Computed values

When CeSmHo2N4 [P2/m] is calculated with DFT-r2SCAN, the total magnetisation with the Sm and Ho 4f moments omitted is 0.00 μB per formula unit.